Calculated properties

Crystal  Space group  System  Functional  Remark  r_min(Bi–O), charge state q = +4 [angstrom]  off-center displacement of Bi (charge state +4) [angstrom]  r_min(Bi–O), charge state q = +2 [angstrom]  off-center displacement of Bi (charge state +2) [angstrom]
ferroelectric LiTaO3  R3c, No. 161  point defect Bi_Li  HSE06  this charge state isn't settled  2.04  0.04  2.23  0.29